DFT results

## ilmenite-type sodium niobium oxide (space group R3̄, No. 148)
r²SCAN results
single-crystal elastic constant C44: 31.07 GPa
Poisson's ratio (Voigt–Reuss–Hill average): 0.286
polycrystalline longitudinal elastic wave velocity vl: 5.843 km s⁻¹
polycrystalline shear wave velocity: 3.200 km s⁻¹
ΘD (elastic): 454.0 K

## AlSc₂InO₆ (space group R3, No. 146)
LDA results
single-crystal elastic constant C44: 93.88 GPa
highest Γ-point phonon frequency of the simulation cell: 674.5 cm^-1
Poisson's ratio (Voigt–Reuss–Hill average): 0.299
polycrystalline longitudinal elastic wave velocity vl: 7.991 km s⁻¹
polycrystalline shear wave velocity: 4.281 km s⁻¹
ΘD (elastic): 647.0 K

## GaIn₄Sb₅ (space group I4̄m2, No. 119)
MACE-MPA-0 (machine-learned potential) results
single-crystal elastic constant C44: 26.73 GPa
Poisson's ratio (Voigt–Reuss–Hill average): 0.308
empirically estimated Vickers hardness: 2.807 GPa
polycrystalline longitudinal elastic wave velocity vl: 3.513 km s⁻¹
polycrystalline shear wave velocity: 1.850 km s⁻¹
ΘD (elastic): 188.7 K

## GaIn₄P₅ (space group R3m, No. 160)
GFN1-xTB (tight binding) results
single-crystal elastic constant C44: 24.88 GPa

## Bi₂Pt₂LaLu (space group R3m, No. 160)
SevenNet-l3i5 (machine-learned potential) results
single-crystal elastic constant C44: 25.90 GPa

## In₂AsP (space group P3m1, No. 156)
GFN1-xTB (tight binding) results
single-crystal elastic constant C44: 14.96 GPa
Poisson's ratio (Voigt–Reuss–Hill average): 0.354
polycrystalline longitudinal elastic wave velocity vl: 4.115 km s⁻¹
polycrystalline shear wave velocity: 1.954 km s⁻¹
ΘD (elastic): 217.5 K

## Ga₂In₃PAs₄ (space group R3m, No. 160)
PET-OMat-S (machine-learned potential) results
single-crystal elastic constant C44: 24.95 GPa
Poisson's ratio (Voigt–Reuss–Hill average): 0.270
empirically estimated Vickers hardness: 4.286 GPa
polycrystalline longitudinal elastic wave velocity vl: 4.216 km s⁻¹
polycrystalline shear wave velocity: 2.368 km s⁻¹
ΘD (elastic): 262.4 K

## In4Y2ScAlN8 (space group P3m1)
PET-OMat-S (machine-learned potential) results
single-crystal elastic constant C44: 45.02 GPa
highest Γ-point phonon frequency of the simulation cell: 700.9 cm^-1